Computed values

| crystal | case | theory | remark | transition-state energy relative to the separated reactants [eV] | activation barrier from the adsorbed state [eV] | ΔE, separated reactants → adsorbed products [eV] | overall reaction energy, separated reactants to separated products [eV] |
|---|---|---|---|---|---|---|---|
| methylated amorphous SiO2 as a model for SiOCH, with 2.8 Si–CH3 nm⁻² and 1.4 OH nm⁻² | reaction O-[C5H13O2Si]* + MoO2Cl2 → O-MoO2Cl* + [C5H13O2Si]Cl at a full inhibitor layer of trimethoxy(propyl)silane (bound by Si(nPr)(OMe)3 + H* → SiC5H13O2* + CH4O; 0.7 per nm²), slab cell with a surface area of 1.45 nm² | ωB97M-V//r2SCAN+rVV10 | not checked against measurements; one patch of a glass that a learned potential made; the slab may have a lower form | 0.68 | 1.27 | -0.19 | 0.66 |